Computed values

[HSE] diamond cubic elemental silicon, substitutional Zn, spin-polarized, total moment 1 μB at charge state -1 and 0 μB at charge state -2 (remark: this level is far from its measurements): mass-weighted displacement ΔQ between the charge states (-1/-2) = 1.42 amu^½ Å, largest displacement of an atom between the charge states (-1/-2) = 0.10 Å
[non-spin-polarized r2SCAN+rVV10//rev-vdW-DF2] CH3C(C)CH* + O* → CH2C(C)CH* + OH* on Ru(10-15) (remark: the same calculation in rev-vdW-DF2 missed its lab check; these minima needn't be the lowest): forward barrier from the local minimum just before the transition state = 1.044 eV, reverse barrier from the local minimum just after the transition state = 0.406 eV
[transition-state theory on ωB97M-V//r2SCAN+rVV10 with a CCSD(T) cluster correction] hydroxylated α-cristobalite SiO2(101) with 4.9 single silanols per nm², reaction O-H* + AlMe3 → O-AlMe2* + CH4 (first ligand exchange), 1.63 nm² surface cell (remark: r2SCAN+rVV10 missed its lab check on barriers): log10 of the rate of crossing the barrier in s⁻¹ (from the gas at 1 Torr, per free site, 200 °C) = 4.3, log10 of the rate of crossing the barrier in s⁻¹ (from the gas at 1 Torr, per free site, 300 °C) = 3.5, log10 of the rate of crossing the barrier in s⁻¹ (from the gas at 1 Torr, per free site, 400 °C) = 3.0, log10 of the rate constant of crossing the barrier in s⁻¹ (from the adsorbed state, 100 °C) = 5.7, log10 of the rate constant of crossing the barrier in s⁻¹ (from the adsorbed state, 200 °C) = 7.3, log10 of the rate constant of crossing the barrier in s⁻¹ (from the adsorbed state, 300 °C) = 8.3
[PBE0-D3(BJ)//ωB97X-D3(BJ)] gaseous AlHCl, name: chlorohydridoaluminium: adiabatic ionization energy = 7.55 eV
[r²SCAN] amorphous InGaZnO4 of low density (4.75 g/cm³), O atom (bonded to 2 In and 2 Zn; 2.73 Å from the defect) at an O vacancy holding two H (charge +2; as one H on metal and a hydroxyl; the missing O was bonded to 1 In and 3 Zn; nearest metals Zn at 1.9 Å, In at 1.9 Å, Zn at 2.0 Å, Zn at 3.1 Å and Zn at 3.2 Å) (remark: not checked against measurements; a learned potential made the glass; without the cell's charged background, about 0.2 eV higher per unit of positive charge; with the core hole its sign may differ): initial-state O 1s binding-energy shift (relative to its element's mean in the defect-free film) = 0.35 eV, initial-state O 1s binding-energy shift (relative to the same atom without the defect) = 0.38 eV
[PBE0-D3(BJ)//ωB97X-D3(BJ)] gas-phase dissociative ionization e⁻ + InMe2(iBu) → InMe(iBu) + CH3⁺ + 2 e⁻ (remark: not checked against measurements): thermochemical threshold energy at 0 K = 12.60 eV
[PBE0-D3(BJ)//ωB97X-D3(BJ)] vapor-phase conversion of TiF4 and SiH(CH3)3 into TiHF3 and SiF(CH3)3 by exchange of ligands (remark: not checked against measurements): reaction enthalpy at 298 K = 47.6 kJ/mol
[r2SCAN+rVV10] a free-standing (-111) film of 5 cation layers cut from monoclinic (P21/c) HfO2, with 1 HF taken up on each face per 44 Å² cell (remark: not checked against measurements; sensitive to the arrangement of H): mean bond length of OH bound to 2 cations (at the face with the lower vacuum level) = 2.16 Å, mean Bader charge of OH bound to 2 cations (at the face with the lower vacuum level) = -0.67 e
[r2SCAN (VASP)] cubic scandium trialuminide (Pm-3m), tungsten on a scandium site at an antiphase domain boundary lying on (111), 1/2[1-10] translation across the fault plane: relaxation volume (far from the fault) = -11.2 Å³
[r2SCAN-D4//PBE0-D3(BJ)] gas-phase reaction Hf(NHtBu)(OMe)3 → Hf(OMe)3 + NHtBu (remark: not checked against measurements): bond dissociation enthalpy at 298 K = 383.3 kJ/mol
[r²SCAN] tetragonal ordered Ge0.25Si0.75 (P-4m2), Pt on the Si site, ordered alloy, Wyckoff position 1c coordinated by 4 Si atoms at 2.36 Å on average (remark: the spin is unsure): unpaired electrons (charge +2) = 0.0, unpaired electrons (charge +1) = 1, unpaired electrons (charge 0) = 0.0, unpaired electrons (charge -1) = 1, local moment on the Pt atom (charge +1, in its PAW sphere) = 0.18 μB, local moment on the Pt atom (charge -1, in its PAW sphere) = 0.19 μB
[HSE06 ΔSCF on r2SCAN+rVV10 geometries] pristine AlN(10-10), C atom (in CH3; bonded to 3 H, and to Al of the surface; one of 2 alike) of reacted GaMe3 (split into CH3Ga (on Al and N) and 2 × CH3 (on Al)), at a coverage of 1.08/nm² (remark: not checked against measurements; other products may be lower): core-level C 1s binding-energy shift (relative to C bonded to 3 H and Ga in gaseous GaMe3) = -1.79 eV
[RPBE//rev-vdW-DF2] CH2CNCH* + O* → CHCNCH* + OH* on Ir(111): activation barrier from the separately adsorbed reactants = 1.19 eV
[PBEsol (partly with r2SCAN force constants) + T-matrix and Boltzmann transport] monoclinic gallia, Zr on the Ga site, 1×10²⁰ defects per cm³ on octahedral gallium sites, each of charge +1, ignoring scattering by free electrons and holes, mean over crystal directions (remark: the same calculation in r2SCAN missed its lab check on dopants that give free carriers; the defect's scattering is probably a little low): lattice thermal conductivity at 200 K = 22.5 W/(m K), lattice thermal conductivity at 400 K = 10.9 W/(m K), lattice thermal conductivity at 600 K = 7.26 W/(m K)
[binary-encounter-Bethe (BEB) theory on Hartree-Fock orbitals with an ωB97M-V threshold] gaseous ReOF4, name: tetrafluorooxorhenium (remark: not checked against measurements; Hartree-Fock's electronic state may differ from DFT's): electron-impact ionization rate coefficient (Maxwellian electrons, kT = 2 eV) = 2.1e-17 m³/s, electron-impact ionization rate coefficient (Maxwellian electrons, kT = 3 eV) = 2.7e-16 m³/s, electron-impact ionization rate coefficient (Maxwellian electrons, kT = 5 eV) = 3.2e-15 m³/s, electron-impact ionization rate coefficient (Maxwellian electrons, kT = 10 eV) = 2.9e-14 m³/s
[DD-RSH-CAM + a hydrogenic model with r2SCAN's band mass] wurtzite cadmium(II) selenide (P6_3mc), Cl on the Se site (remark: spin-orbit coupling matters here, and is left out; this method missed its lab check): transition level above valence band (+1/0) = 2.09 eV, transition level below conduction band (+1/0) = 0.02 eV
[ωB97M-V/C-PCM//B3LYP-D4] aqueous-phase reaction between OH⁻ and SiH2(OH)–OSiH3 (hydrogen silsesquioxane cluster model) that breaks the Si–O bond, microsolvated by 3 extra waters, 1 mol/L etchant, associative route (remark: this method missed its lab check): Gibbs energy barrier at 25 °C (largest rise from the reactants or any minimum reached first) = 39.6 kJ/mol, log10 of the Eyring rate per bond in s⁻¹ (25 °C, 1 mol/L of etchant) = 5.9
[HSE] magnesium aluminum oxide spinel, Mo on the Mg site: emission width at 300 K (hole capture at charge +1) = 0.84 eV
[HISS] an O vacancy with added 2 H near the interface of amorphous HfO2 on amorphous In3GaZn2O8, 0.5 Å into the amorphous In3GaZn2O8 from interface 1 (remark: one site in one model; shallow levels aren't counted; the passivant doesn't stay bonded at the defect; a nearby site is lower; a lower state of another sort isn't counted; includes a wider rearrangement of the stack): stable charge with the Fermi level at the VBM of amorphous In3GaZn2O8 = 4 e, stable charge with the Fermi level at the CBM of amorphous In3GaZn2O8 = 2 e
[r²SCAN] m-zirconium oxide, Si on the Zr site next to a H interstitial, charge +1, atom: Zr with 7 O at 2.03 to 2.52 Å, 3.1 Å from the defect: Bader charge of Zr (ground state) = 2.67 e, change in the Bader charge of Zr (from the perfect crystal) = 0.01 e
[harmonic transition-state theory on r2SCAN+rVV10//rev-vdW-DF2] elementary step AlH(CH3)I* → AlH(CH3)* + I* on the Al-terminated (110) surface of γ-TiAl (remark: the same calculation in rev-vdW-DF2 missed its lab check on barriers; the slab's lower magnetic state isn't used): log10 of the forward rate constant in s⁻¹ (200 °C) = 11.7, log10 of the forward rate constant in s⁻¹ (300 °C) = 11.8, log10 of the forward rate constant in s⁻¹ (400 °C) = 11.9, log10 of the backward rate constant in s⁻¹ (300 °C, per site at unit coverages) = 11.9, log10 of the reaction probability per collision from the gas (300 °C) = 0.0
[ωB97M(2)//PBE0-D3(BJ)] the gas-phase reaction SnH3(OMe) → SnH3 + OMe (remark: not checked against measurements): bond dissociation enthalpy at 298 K = 324.8 kJ/mol
[RPBE//rev-vdW-DF2] surface reaction Al(CH3)2(ads) + RhCl(CO)2(ads) → Al(CH3)2Cl(ads) + Rh(CO)2(ads) on Rh(211) (remark: this method puts whole depositions too far uphill): reaction energy (each species adsorbed separately) = -0.45 eV
[r2SCAN-D4//ωB97X-D3(BJ)] gas-phase reaction e + Co(OH)2 → OH⁺ + Co(OH) + 2e (remark: not checked against measurements): thermochemical threshold energy at 0 K = 17.29 eV